At the RPBE level, antiperovskite AlTi3N (+3% uniaxial strain along [110], other dimensions held) shows a calculated energy band gap of 0.00 eV. At the PBE level, ordered Mg0.5Zn0.5O (P3m1) shows an atomic volume of 12.3 Å^3/atom. At the PBE+D3(BJ) level, Ti2WNbSe8 (P3m1) (at 6 GPa) shows a unit-cell edge length a of 3.321 Å, a cell parameter along the c axis of 23.77 Å, a volumetric mass density of 7.343 g/cm³, a ⟨d_NN⟩ of 2.528 Å and a mean distance d_avg of the 6 nearest atoms from the Ti site of 2.510 Å. At the HSE06 level, Cs2HfTiBr6 (P-3m1) shows a largest atomic spin magnetic moment of 1.576 μ_B.